1. amorphous In-Ga-Zn-O (In:Ga:Zn = 4:2:3), In atom (with a share of the trapped electrons; neighbours O at 2.18, 2.21 and 2.21 Å; nearest metal Zn at 2.65 Å; 3.98 Å from the defect) at an O vacancy holding one H (charge -1; as H on metal; the missing O was bonded to 2 In and 2 Zn; nearest metals Zn at 1.8 Å, Zn at 1.9 Å, In at 2.1 Å, In at 2.5 Å and Zn at 3.6 Å): r2SCAN (remark: not checked against measurements; a learned potential made the glass; it may ionize in a larger cell; metals trap two of the electrons, and in HSE06 such forms are almost never as stable as charge +1; without the cell's charged background, about 0.2 eV higher per unit of positive charge; with the core hole its sign may differ) initial-state In 1s core-level shift (CLS) from the mean In binding energy in the defect-free film 0.36 eV, change in the atom's initial-state In 1s binding energy on introducing the defect 0.17 eV
2. InGaZnO4 in a low-density amorphous state at 5.53 g/cm³, In atom (bonded to 6 O; 2.72 Å from the defect) at an O vacancy holding two H (charge +2; as one H on metal and a hydroxyl; the missing O was bonded to 1 In and 2 Ga; nearest metals Ga at 1.7 Å, In at 2.2 Å, Ga at 2.5 Å, Zn at 3.0 Å and Ga at 3.5 Å): r2SCAN (remark: not checked against measurements; a learned potential made the glass; without the cell's charged background, about 0.2 eV higher per unit of positive charge; with the core hole its sign may differ) initial-state In 1s core-level shift (CLS) from the mean In binding energy in the defect-free film 0.25 eV, change in the atom's initial-state In 1s binding energy on introducing the defect 0.20 eV